* cobalt monoboride in Cmcm, no. 63, ISPIN = 1: DFT (r2SCAN) formation energy -0.27 eV/atom